DFT-r2SCAN run on (100)-oriented Si2Se surface [Ama2] finished: surface energy = 0.70 J m⁻²
HSE06+D3 run on Ca3AsP2 [P-62m] finished: magnetic moment per atom = 0.00 μ_B/atom
r²SCAN, from the optical spectrum run on Sm2RhCu [P21/m] finished: Drude plasma frequency = 4.05 eV
DFT-r2SCAN run on Ti2GeC MAX phase [P63/mmc], (0001) surface finished: surface energy = 2.63 J m⁻²
DFT-r2SCAN run on Ca2PbSiN4 [I-42m] finished: magnetic moment per atom = 0.00 μ_B/atom
DFT-HSE06 run on MgZnO2 [Pna21], temperature: 300 finished: lattice thermal conductivity along the most conductive direction at 300 K from the Boltzmann transport equation with HSE06 = 29.53 W m-1 K-1, mean lattice contribution to the thermal conductivity at 300 K with all elements monoisotopic (Boltzmann equation, HSE06) = 29.08 W m-1 K-1, HSE06-BTE ratio of four-phonon to total scattering for heat-conducting modes at T = 300 K = 4.6 %, mean free path above which phonons carry half of the heat at 300 K (Boltzmann transport, HSE06) = 171.6 nm, κ_lat (a axis, 300 K, HSE06 BTE) = 26.25 W m-1 K-1, lattice contribution to the thermal conductivity along b at 300 K (Boltzmann transport, HSE06 hybrid functional) = 26.83 W m-1 K-1
Boltzmann equation in r²SCAN+rVV10 run on ZnBeTe2 [I-42d], temperature: 300 finished: average lattice thermal conductivity at 300 K (r2SCAN+rVV10) = 16.8 W m-1 K-1, lowest principal lattice thermal conductivity at 300 K from the phonon Boltzmann equation with r2SCAN force constants = 15.94 W m-1 K-1, κL anisotropy (max/min) at 300 K from the r²SCAN phonon BTE = 1.08, r2SCAN Boltzmann-equation mean phonon linewidth relative to frequency at 300 K = 0.51 %, relative coherence contribution to the lattice thermal conductivity at 300 K (BTE, r2SCAN) = 0.85 %
Boltzmann equation in the hybrid HSE06 run on MgHgTe2 [I-42d], temperature: 300 finished: average lattice thermal conductivity at 300 K from the Boltzmann transport equation (HSE06) = 1.19 W m-1 K-1, lattice thermal conductivity along the least conductive direction at 300 K (BTE, HSE06) = 1.19 W m-1 K-1, max/min LTC anisotropy at 300 K (DFT-HSE06 + BTE) = 1.02, HSE06 average phonon linewidth-to-frequency ratio at 300 K = 3.1 %
DFT-r2SCAN run on Mn2ZnGa [P4/mmm] finished: magnetic moment per atom = 0.00 μ_B/atom
r²SCAN+rVV10 run on GaSb3Se6 [P21/m] finished: modulus of rigidity (G) = 15 GPa, elastic modulus (E) = 38 GPa
DFT-r2SCAN run on (101)-oriented Ga2SiTe surface [I-42d] finished: surface energy = 0.72 J m⁻²
DFT-HSE06 run on monoclinic CoSb2 [P21/c] finished: calculated band gap = 0.00 eV [measured: band gap = 0.17 eV (thermal gap)]
DFT-PBEsol run on MnNi6Zn [Fm-3m] finished: electron-phonon resistivity at 300 K along the direction of highest conductivity = 8.57 μΩ cm, mean spin polarization of the phonon-limited electrical conductivity = 31 %, magnitude of the average transport spin polarization (electron–phonon scattering only) = 31 %, phonon-limited current spin polarization P, maximized over direction = 31 %
Boltzmann equation in r²SCAN+U run on RbCu5V3O13 [P-1], temperature: 300 (remark: without scattering by spins) finished: r2SCAN+U direction-averaged lattice thermal conductivity κL at 300 K = 1.78 W m-1 K-1, lattice thermal conductivity along the least conductive direction at 300 K (BTE, r2SCAN+U) = 1.26 W m-1 K-1, lattice thermal conductivity anisotropy κ_max/κ_min at 300 K (r2SCAN+U, BTE) = 1.70
isotropic Eliashberg theory in PBEsol run on Sc5W2C7 [Cmmm] finished: Tc (isotropic Migdal–Eliashberg) = 0.0 K
r²SCAN+rVV10 run on Ru5Rh4 [R-3m] finished: volumetric mass density = 12.53 g/cm³, E_hull (compound itself excluded from the hull) = 17 meV/atom, cohesive energy = 6.29 eV atom⁻¹, total DOS at the Fermi energy = 1.01 per eV per atom